## amorphous multicomponent oxide with In, Ga and Zn cations in a mole ratio of 5:1:6, Zn atom (bonded to 4 O; 3.86 Å from the defect) at an O vacancy (charge +2; the missing O was bonded to 3 In and 1 Zn; nearest metals In at 2.4 Å, In at 2.5 Å, Zn at 2.7 Å, In at 2.9 Å and Zn at 3.1 Å)
r²SCAN results
remark: not checked against measurements; a learned potential made the glass; without the cell's charged background, about 0.2 eV higher per unit of positive charge; with the core hole its sign may differ
initial-state Zn 1s binding-energy shift (relative to its element's mean in the defect-free film): 0.16 eV
initial-state Zn 1s binding-energy shift (relative to the same atom without the defect): 0.11 eV